Simulation summary

Q: What does LDA give for In5C3As in P63mc (remark: doubtful: it includes the strain energy of another functional's geometry)?
A: The enthalpy of formation is 0.8 eV/atom.